{"compound": "KNbBr6", "space_group": "#82", "method": "r²SCAN+rVV10", "ΔEf [eV atom⁻¹]": -1.25}
{"compound": "3R-ZrCl2", "method": "diffusion Monte Carlo on cohesion (with LDA's fixed nodes)", "atomisation energy per atom calculated with diffusion QMC [eV atom⁻¹]": 4.80}
{"compound": "Cs4HgBiP", "space_group": "#160", "method": "PBE", "ΔEf [eV atom⁻¹]": -0.39}
{"compound": "KScTi2O6", "space_group": "Pmc21", "method": "r2SCAN", "ΔEf [eV atom⁻¹]": -3.21}
{"compound": "stishovite (SiO2)", "space_group": "P42/mnm", "method": "PBE", "magnetic moment per atom [μB/atom]": 0.00}
{"compound": "TlAl3Te5", "space_group": "P21/m", "method": "HSE06", "calculated smallest valence-to-conduction band separation at the same k-point [eV]": 0.96}
{"compound": "ZnTa2O6", "space_group": "#162", "measured": "ZnTa2O6 (Pbcn): band gap = 4.36 eV", "method": "r2SCAN", "calculated band gap Eg [eV]": 3.75}
{"compound": "Lu3AlO6", "space_group": "#146", "method": "r2SCAN", "magnetic moment per atom [μB/atom]": 0.00}